Crystal & Space group & System & Theory & Result \\
\hline
ilmenite-type CaSnO3 & - & rhenium atom occupying a tin lattice site, 1 in 8 & DFT (r2SCAN) & lattice constant a 5.499 Å; lattice constant c 15.26 Å; mean distance from the doped site to its 6 nearest neighbours 2.046 Å; change in volume per atom -0.398 % \\
Y-Cu-Ga-Al compound Y2Cu4GaAl3 & #115 & - & DFT (r2SCAN) & lattice constant a 4.102 Å; lattice constant c 10.11 Å \\
Y-Ag-Sn compound Y2AgSn & #123 & - & DFT (r2SCAN) & lattice constant a 5.047 Å; lattice constant c 3.978 Å \\
ordered ZrS0.5Se1.5 & #31 & - & HSE06+D3 & lattice constant a 3.746 Å; lattice constant b 6.486 Å; lattice constant c 12.70 Å; density 4.859 g/cm³; mean distance to the nearest neighbour 2.618 Å; mean spacing of the layers 6.351 Å \\